crystal & space group & functional & result \\
\hline
rhombohedral Cs2ThB2O6 & R-3m, rhombohedral & r2SCAN meta-GGA & 5p orbital population per Cs atom (occupied states) 5.9; occupied Cs 5p band center relative to the valence band maximum -7.04 eV; 6d orbital population per Th atom (occupied states) 1.5; occupied Th 6d band center relative to the valence band maximum -3.46 eV; 5f orbital population per Th atom (occupied states) 0.6; occupied Th 5f band center relative to the valence band maximum -2.22 eV \\
trigonal Zn2FrF6 & P-31m, trigonal & r2SCAN meta-GGA & 3d orbital population per Zn atom (occupied states) 9.8; occupied Zn 3d band centre relative to EF -3.91 eV; 2p orbital population per F atom (occupied states) 5.7; occupied F 2p band centre relative to EF -2.27 eV \\
orthorhombic AlRuSc & Imma, orthorhombic & r2SCAN meta-GGA & ρλ figure of merit along the worst transport axis 25.0 ×10⁻¹⁶ Ω m² \\
trigonal GaZnON & P3m1, trigonal & r2SCAN meta-GGA & Ga–O nearest-neighbor distance 1.86 angstrom; Ga–N nearest-neighbor distance 1.87 angstrom; Zn–N nearest-neighbor distance 1.89 angstrom; Zn–O nearest-neighbor distance 1.96 angstrom \\
monoclinic Sn5F12 & P2_1/c, monoclinic & r2SCAN shifted to the HSE06 gap & optical absorption edge at 1 μm⁻¹ (direct transitions only) 4.68 eV; computed absorption onset relative to the band gap 0.08 eV; optical absorption edge at 10 μm⁻¹ (direct transitions only) 5.35 eV; coefficient of direct absorption for 589 nm light 0.00 per μm; ideal solar conversion efficiency of a 0.5 micron thick PV cell without phonon-assisted absorption 0.0 % \\
monoclinic C13H18BrNO2 & P2_1, monoclinic & r2SCAN+rVV10 shifted to the HSE06 gap & index of refraction at 589 nm along a principal axis tilted 12° from a 1.65; real part of the refractive index for E ∥ b at 589 nm 1.72; principal index of refraction at λ = 589 nm with vibration direction 19° from c 1.77 \\
monoclinic NpBa2K3S6 & C2/m, monoclinic & r2SCAN+rVV10 shifted to the HSE06 gap & computed absorption onset relative to the band gap 0.43 eV; optical absorption edge at 10 μm⁻¹ (direct transitions only) 2.63 eV; coefficient of direct absorption for 589 nm light 0.16 per μm; ideal solar conversion efficiency of a 0.5 micron thick PV cell without phonon-assisted absorption 16.2 % \\
monoclinic V2CuBaNa2O8 & C2/c, monoclinic & HSE06 hybrid DFT & magnitude of the largest Cu magnetic moment within atomic spheres 0.76 μ_B \\
TbSb2 & Cmce & r2SCAN+rVV10 & wavelength of the dip in reflectivity 460 nm; reflectance at the local minimum of the reflection spectrum 41 % \\
Ca2RhCuGa & Imm2 & r2SCAN meta-GGA & formation energy from the elements -0.49 eV/atom \\
monoclinic In3Sc2YSe6 & C2/m, monoclinic & r2SCAN+rVV10 & shear elastic modulus 26.9 GPa; Young's modulus E 67.5 GPa; Poisson's ratio ν 0.25; density 5.31 g/cm^3; hydrostatic bulk modulus 45.9 GPa; A^U 0.70 \\
hexagonal CrTaGe & P-62m, hexagonal & r2SCAN meta-GGA & absolute value of the spin moment μS at the Ta site (SOC included) 0.28 μ_B; absolute value of the spin moment μS at the Cr site (SOC included) 2.51 μ_B; spin contribution to the total magnetic moment with SOC 2.33 μB per formula unit \\